Formula	Symmetry	Method	Remark	E$_{form}$ [eV atom⁻¹]	measured
orthorhombic AgNa$_2$I$_3$	Immm, orthorhombic	r2SCAN+D4	doubtful: it includes the strain energy of another functional's geometry	-1.23	-
tetragonal AuRuMo	I4mm, tetragonal	LDA	-	0.23	-
AlIn3Si2S2	C2	r2SCAN	-	-0.33	-
HfSnTe4	C2/m	rVV10	-	-0.41	-
orthorhombic PdMo	Pmma, orthorhombic	rMS-RPBEl	-	-0.04	-
Ag2In	C2/c	SOGGA11	-	-0.06	-
trigonal GeAlSbSe	P3m1, trigonal	rVV10	-	-0.31	-
monoclinic RhRb$_4$O$_4$	C2/m, monoclinic	LDA	doubtful: it includes the strain energy of another functional's geometry	-1.38	-
PdIn2SnBi	P3m1	PBEsol	-	-0.14	-
cubic AlAgLaSr	F$\bar{4}$3m, cubic	MACE-MPA-0 (machine-learned potential)	-	-0.23	-
tetragonal CuRu$_2$Hf$_3$	P4/mmm, tetragonal	LDA	doubtful: it includes the strain energy of another functional's geometry	-0.54	-
trigonal Mo$_3$TiZr$_2$N$_6$	P312, trigonal	LDA	-	-1.55	-
NbNi2Si3	P-4m2	r2SCAN	-	-0.35	-
Li4SrAs2	R-3m	LDA	-	-0.95	-
tetragonal ZnTaSi$_2$	P4/mmm, tetragonal	HSE06	doubtful: it includes the strain energy of another functional's geometry	0.14	-
CaIrO3-type magnesium metasilicate	-	SCAN+rVV10	-	-2.96	MgSiO3 (Pbca): formation enthalpy = -1546 kJ/mol (298 K)
VPt	P4/mmm	optB86b-vdW	-	-0.57	-
cubic In$_4$Ni	Pm$\bar{3}$m, cubic	LDA	doubtful: it includes the strain energy of another functional's geometry	0.01	-
cubic CuAuSb	F$\bar{4}$3m, cubic	rSCAN	-	0.07	-
cubic WZr	Fd$\bar{3}$m, cubic	OFR2	-	0.15	-
Heusler MnCo2Ti	Fm-3m	PBEsol	-	-0.27	-
monoclinic AlGa$_3$NAs$_3$	Cm, monoclinic	MACE-MPA-0 (machine-learned potential)	-	-0.31	-
Hf2TiS3Se3	R3	MS-B86bl	doubtful: it includes the strain energy of another functional's geometry	-1.33	-
monoclinic Ga$_6$P$_3$NSb$_2$	Cm, monoclinic	r2SCAN	-	-0.25	-
cubic RhAgRb$_2$F$_6$	Fm$\bar{3}$m, cubic	r2SCAN	-	-2.27	-
orthorhombic BaMgF$_4$ (barium magnesium fluoride)	Cmcm, orthorhombic	LDA	doubtful: it includes the strain energy of another functional's geometry	-3.92	-
tetragonal In$_2$Ba$_3$O$_5$Se	P4/mmm, tetragonal	PBEsol	-	-2.13	-
tetragonal CuNi$_2$Si	I4/mmm, tetragonal	rev-vdW-DF2	-	-0.34	-
Sr6S5Se	C2/m	LDA	doubtful: it includes the strain energy of another functional's geometry	-2.27	-
monoclinic TiTe$_2$S	P2$_1$/m, monoclinic	r2SCAN+D3(BJ)-ATM	-	-0.79	-
trigonal AlScYN$_3$	P3m1, trigonal	PET-OMat-S (machine-learned potential)	-	-1.52	-
rhombohedral In$_4$HgP$_4$S	R3m, rhombohedral	SevenNet-0+D3(BJ) (machine-learned potential)	-	-0.19	-